compound; space group; theory; n(Sb 5s) per atom summed over filled states; Sb 5s-band center vs. VBM (occupied states) [eV]; n(Sb 5p) per atom summed over filled states; Sb 5p-band center vs. VBM (occupied states) [eV]; n(H 1s) per atom summed over filled states; H 1s-band center vs. VBM (occupied states) [eV]
C7H5Cl6OSb; P21/m, no. 11; r2SCAN+rVV10; 1.2; -10.78; 1.4; -4.42; 0.7; -4.88